- Ru(0001), with a full layer of H in fcc hollows versus amorphous SiO2 with 4.1 OH per nm², initial uptake of MoOCl4 with no inhibitor, precursor at 10 Pa: transition-state theory on r²SCAN+rVV10 (no better than guessing on published processes) (remark: this method missed its lab check on sticking probabilities; first steps on ideal surfaces, not a film's selectivity; one patch of a glass that a learned potential made; the limits are for a further step that takes 1 s or no time; the slab has a lower form; this approach missed its lab check on selectivity; uptake on H-covered Ru may be too low) lower limit of the log₁₀ uptake-rate ratio, H-covered Ru to SiO2, at 250 °C -10.1, lower limit of the log₁₀ uptake-rate ratio, H-covered Ru to SiO2, at 400 °C -10.5, lower limit of the log₁₀ uptake-rate ratio, H-covered Ru to SiO2, at 550 °C -10.6, upper bound of log₁₀(rA/rB) with A = H-covered Ru and B = SiO2 at 250 °C 0.7, upper bound of log₁₀(rA/rB) with A = H-covered Ru and B = SiO2 at 400 °C 0.7, upper bound of log₁₀(rA/rB) with A = H-covered Ru and B = SiO2 at 550 °C 0.8